Crystal  Space group  Method  Density of states within about 0.2 eV of the Fermi energy [states/eV per atom]
Sn4AuNi2  R-3m  WC  0.381